| Compound | Symmetry | Case | Theory | Remark | Surface energy per unit area [J/m^2] |
|---|---|---|---|---|---|
| theta-TaN(11-20) | P-6m2 | 7.3 Å slab | optB86b-vdW | doubtful: it includes the strain energy of another functional's geometry | 3.6 |